Calculated properties

Crystal  System  Method  Remark  O K-edge absorption onset at a cross section of 0.25 Mb [eV]  E_centroid (O K-edge XAS, 528–548 eV) [eV]  Photon energy of the 1st of 3 absorption maxima at the oxygen K edge [eV]  E_peak (O K-edge XAS, 2nd of 3 peaks) [eV]  O K-edge absorption peak energy (3rd of 3 peaks) [eV]
amorphous InGaZnO4 of low density (5.53 g/cm³)  O atom (neighbours In at 2.07 Å (which has 6 O), In at 2.10 Å (5 O), In at 2.12 Å (5 O); 2.43 Å from the defect) at an O vacancy (charge +2; the missing O was bonded to 2 In, 1 Ga and 1 Zn; nearest metals Zn at 2.2 Å, In at 2.5 Å, In at 2.6 Å, Ga at 3.0 Å and Ga at 3.3 Å), 1 eV broadening, energy scale calibrated to ZnO's measured peak  r2SCAN with half a core hole  such values missed their lab check; a learned potential made the glass; includes a lasting rearrangement of the glass  530.62  538.37  533.0  539.2  546.8